First-principles data

Zn3STe2 (space group I-4m2); PBE; V/N: 26.2 A^3/atom